First-principles data

| Crystal | System | Functional | Result |
|---|---|---|---|
| gas-phase RhCl₃···SiH₂I₂ adduct formed prior to ligand exchange to RhCl₂I and SiH₂ClI | singlet state | ωB97X-D3(BJ) | interatomic distance R(Rh-Cl) for the bond cleaved during the reaction 2.22 angstrom; Mayer bond order (MBO) of the Rh–Cl bond cleaved during the reaction 1.00; interatomic distance R(Si-I) for the bond cleaved during the reaction 2.43 angstrom; Mayer bond order (MBO) of the Si–I bond cleaved during the reaction 1.07; separation of the rhodium and iodine atoms between which the reaction forms a bond 2.71 angstrom; bond order (Mayer) of the Rh–I bond formed on going from reactants to products 0.49 |
| gas-phase adduct of RhCl₃ with CH₃CH₂OH preceding protonolysis to Rh(CH₃CH₂O)Cl₂ and HCl | singlet state | ωB97X-D3(BJ) | interatomic distance R(Rh-Cl) for the bond cleaved during the reaction 2.20 angstrom; Mayer bond order (MBO) of the Rh–Cl bond cleaved during the reaction 1.01; interatomic distance R(H-O) for the bond cleaved during the reaction 0.97 angstrom; Mayer bond order (MBO) of the H–O bond cleaved during the reaction 0.92; separation of the rhodium and oxygen atoms between which the reaction forms a bond 2.13 angstrom; bond order (Mayer) of the Rh–O bond formed on going from reactants to products 0.33 |